## NaAc₂ReO₆ [#225]
r2SCAN results
D_calc: 9.36 g/cm3
energy above the convex hull of competing phases: 113 meV/atom
E_coh: 5.98 eV atom⁻¹
total density of states (TDOS) at EF: 0.38 per eV per atom

## Ta₂ReCo [#225]
r2SCAN results
calculated energy band gap: 0.00 eV

## Li₃Sc₂As₃ [#166]
r2SCAN results
D_calc: 4.09 g/cm3
energy above the convex hull of competing phases: 34 meV/atom
E_coh: 3.85 eV atom⁻¹
total density of states (TDOS) at EF: 0.06 per eV per atom

## Na₂Ta₂W₇H₁₁ [#119]
r2SCAN results
ΔEf: -0.08 eV atom⁻¹

## AgMnF₃ [#194]
r2SCAN+U results
maximum local magnetic moment: 4.06 μ_B
μ0M: 0.00 T
energy gain of the FM state over the most stable alternative spin configuration: -15.3 meV per magnetic atom

## PbLuCuS₃ [#11]
HSE06 results
calculated minimum direct band gap: 2.33 eV

## LuFe₃B₂ [#191]
PBE results
D_calc: 9.16 g/cm3
energy above the convex hull of competing phases: 12 meV/atom
E_coh: 5.63 eV atom⁻¹
total density of states (TDOS) at EF: 0.85 per eV per atom

## SbAsO₄ [#14]
HSE06 results
calculated minimum direct band gap: 4.63 eV
calculated E_gap with SO coupling: 4.47 eV

## FeCoIr₂ [#99]
r2SCAN results
remark: the magnetic order is undecided
maximum local magnetic moment: 3.08 μ_B
μ0M: 1.19 T
magnitude of the spin polarization at the Fermi level: 18 %
energy gain of the FM state over the most stable alternative spin configuration: 3 meV per magnetic atom

## LiBe2MnN4 [Pmn21]
PBE results
ΔEf: -0.41 eV atom⁻¹

## Nb4Co5Ni2Ga4 [I-42m]
r2SCAN results
D_calc: 8.66 g/cm3
energy above the convex hull of competing phases: 42 meV/atom
E_coh: 4.99 eV atom⁻¹
total density of states (TDOS) at EF: 0.25 per eV per atom

## manganese monofluoride [#63]
r2SCAN+U results
μ0M: 0.00 T
magnitude of the spin polarization at the Fermi level: 0.0 %
energy gain of the FM state over the most stable alternative spin configuration: -91 meV per magnetic atom

## Sc₂SbAsO₆ [#146]
HSE06 results
calculated minimum direct band gap: 4.99 eV

## Mg₃Co₈Ni₁₂B₆ [#225]
PBEsol results
volume: 9.8 Å^3/atom

## TiSiO4 [I41/amd]
r2SCAN results
volume: 9.7 Å^3/atom

## Pb₂AlTaO₆ [#225]
r2SCAN results
electronic contribution to the dielectric constant from r2SCAN: 5.88